Computed values

Compound  Space group  Case  Theory  Remark  Result
Cs₂K₇O₃I₃  P4/mmm, #123  -  r2SCAN, of the electrons alone, at long wavelengths  -  optical birefringence 0.043; optical refractive index 1.747
CaHF  P4/nmm, #129  gap: HSE06  the Bethe-Salpeter equation (on r2SCAN's bands)  -  BSE binding energy of the lowest singlet exciton 0.850 eV; energy of the first bright exciton relative to the lowest singlet exciton 680 meV; offset above S_1 of the lowest singlet exciton that is not optically dark 680 meV; E(S_1) − E(T_1) 186.7 meV
TiSi2-type RuAl₂  -  -  r2SCAN+rVV10  -  net spin moment 0.00 Bohr magnetons per atom
Cs₂PbF₄  I4/mmm, #139  -  HSE06, on the structure from r2SCAN, of the electrons alone, at long wavelengths  -  HSE06-calculated refractive-index anisotropy Δn 0.018; refractive index n (HSE06) 1.567
Pt₃CuBi₈  R3̄, #148  -  r2SCAN+rVV10, from the optical spectrum  -  free-carrier plasma energy 3.74 eV
CsAuBrCl₂  I4/mcm, #140  -  r2SCAN+rVV10  -  theoretical density 5.25 g/cm3; energy above the lowest-energy combination of other phases -2 meV per atom; cohesion energy 2.96 eV/atom; D(E_F) 0.07 per eV per atom
Al₂CO  Pna2₁, #33  -  r2SCAN, averaged at 300 K  -  avg. m_h* 1.30 m_e
LiVMoO₆  R3, #146  -  DFT-r2SCAN  -  theoretical density 4.20 g/cm3; energy above the lowest-energy combination of other phases 41 meV per atom; cohesion energy 5.50 eV/atom
IrSeBr  F4̄3m, #216  -  r2SCAN+rVV10  -  formation energy -0.33 eV/atom
RbBO₂  R3̄m, #166  -  DFT-r2SCAN  -  clamped-ion dielectric permittivity ε(∞) 1.96; lowest zone-center optical phonon frequency 122 cm-1; maximum phonon frequency ω_max at Γ (with NAC) 2067 cm-1
NaSbI₄  C2/m, #12  -  rev-vdW-DF2  -  theoretical E_gap 1.34 eV
Hf₂CN  R3̄m, #166  -  anisotropic Eliashberg theory in r2SCAN  -  anisotropic Migdal–Eliashberg critical temperature T_c calculated with r²SCAN 1.4 K
PdZrSe₂S₂  P3̄m1, #164  -  r2SCAN+rVV10  -  average sound velocity v_m 2.09 km s⁻¹; maximum sound velocity over all directions 5.06 km s⁻¹; lowest elastic wave velocity along any direction 1.38 km s⁻¹; polycrystalline acoustic impedance 18.9 MRayl; amorphous limit of the lattice thermal conductivity at 300 K from the Cahill model 0.53 W/(m·K)
SrPtSb  P6̄m2, #187  -  DFT-r2SCAN  -  net spin moment 0.00 Bohr magnetons per atom
NaHfBi  P4/nmm, #129  -  a learned potential, on a structure that the potential relaxed and DFT didn't  -  volume after relaxation with a machine-learning interatomic potential instead of DFT 26.93 A^3/atom; formation energy from a machine-learning potential on its own relaxed structure without DFT relaxation -0.226 eV/atom; MLIP energy above competing phases (MLIP-relaxed structure, no DFT relaxation) 139 meV per atom
Cs₂PdC₂  P3̄m1, #164  -  r2SCAN+rVV10 with independent particles and HSE06's gap, where absorption reaches 1 per μm  by direct transitions alone, 0.07 eV above the indirect gap  photon energy at which the absorption coefficient reaches 1 μm⁻¹ 2.65 eV